We ran r2SCAN meta-GGA on double perovskite Ba2LuSbO6 and found that its B0 is 149 GPa. When PbBi8Ge5O24 in I-4 is calculated with r2SCAN meta-GGA, the B0 is 50 GPa. When SrNi3B in Imma is calculated with r2SCAN meta-GGA, the B0 is 106 GPa. We ran r²SCAN+rVV10 on LiSc4O5 in I4/m and found that its B0 is 180 GPa.